Calculated properties

Formula & Symmetry & System & Functional & Remark & top zone-centre optical mode [cm⁻¹] \\
\hline
SrSnF6 & Fm-3m, cubic & - & PET-MAD-S 1.6 (machine-learned potential) & without LO-TO splitting & 621 \\
L10 FePt & - & +3% uniaxial strain along [100], other dimensions held & PBEsol & without LO-TO splitting & 225 \\